Calculated properties

Compound  Symmetry  Functional  Result
NbMnIrGa  F-43m  DFT-r2SCAN  mean spins with what they induce (Mn) 3.35 μB
BaAg2CuF6  P21/c  DFT-HSE06  sizes of the largest moments within atomic spheres (Cu) 0.82 μB
Fe(VO)2(PO4)2  P21/c  r2SCAN+U  electron mass (along c) 2.4 m_e; electron mass (along b) 33 m_e
MgHf2Co2  P4/mbm  DFT-r2SCAN  states at Fermi level with spin-orbit coupling 0.81 per eV per atom; cohesive energy with spin-orbit coupling 4.77 eV/atom